DFT results

| formula | case | functional | remark | result |
|---|---|---|---|---|
| aqueous [WO2(C2H4NO2)(OH)(H2O)] | octahedral, singlet, ligand bound by 1 amine N and 1 carboxyl O; ligand, in any protonation state: glycinate | B3LYP-D4/C-PCM with 12 explicit outer waters | - | average bond distance between W and the carboxyl O of the ligand 2.051 Å; average W–N(amine) bond length 2.327 Å; mean bond length ⟨W–O$_{oxo}$⟩ 1.750 Å; average W–OH bond length 1.892 Å; mean bond length ⟨W–O$_{w}$⟩ 2.242 Å; no. of H-bonds donated to outer H₂O 4 |
| aqueous [WO(C2O4)(OH)2(H2O)] | octahedral, singlet, ligand bound by 2 carboxyl O; ligand, in any protonation state: oxalate | B3LYP-D4/C-PCM with 12 explicit outer waters | a species often fell apart among outer waters | average bond distance between W and the carboxyl O of the ligand 2.085 Å; mean bond length ⟨W–O$_{oxo}$⟩ 1.728 Å; average W–OH bond length 1.837 Å; mean bond length ⟨W–O$_{w}$⟩ 2.241 Å; no. of H-bonds donated to outer H₂O 4; no. of H-bonds accepted from outer H₂O 4 |